Simulation summary

orthorhombic CrO4Rb2 (space group Pnma) | DFT-r2SCAN | me* 9.70 m_e
cubic B3Ba4N6Sr (space group Im-3m) | DFT-r2SCAN | n(Ba 5p) per atom summed over filled states 5.7 | DOS-weighted average of E − EF over occupied Ba 5p states -14.86 eV | n(B 2p) per atom summed over filled states 1.5 | DOS-weighted average of E − EF over occupied B 2p states -5.87 eV | n(N 2p) per atom summed over filled states 4.4 | DOS-weighted average of E − EF over occupied N 2p states -5.23 eV
cubic Co4Cu3LaO12 (space group Im-3) | r2SCAN+U | magnitude of the Cu quadrupole coupling constant 75.0 MHz | position of the highest-frequency peak in the copper NQR spectrum 37.6 MHz | electric field gradient Vzz at Co -1.23 ×10²¹ V/m² | (Vxx − Vyy)/Vzz at the Co site 0.88 | magnitude of the Co quadrupole coupling constant 12.5 MHz | position of the highest-frequency peak in the cobalt NQR spectrum 2.45 MHz
tetragonal As4Sc5Se (space group I4/m) | DFT-r2SCAN | G 63.2 GPa | Young modulus 154 GPa | Poisson coefficient 0.22 | volumetric mass density 4.89 g cm⁻³ | hydrostatic bulk modulus 91.6 GPa | universal elastic anisotropy (AU) 0.34
orthorhombic SnTi4Zn3 (space group Pmma) | DFT-r2SCAN | electronic density of states N(EF) with SO coupling 0.46 per eV per atom
orthorhombic Au3KSn3 (space group Pmmn) | DFT-r2SCAN | single-crystal elastic constant C44 20.5 GPa | single-crystal elastic constant C55 18.1 GPa | single-crystal elastic constant C66 30.8 GPa
rhombohedral C2SZr4 (space group R-3m) | DFT-r2SCAN | volume per atom 16 Å³/atom
hexagonal Al2GeTi6 (space group P-62m) | DFT-r2SCAN | bulk modulus B0 121 GPa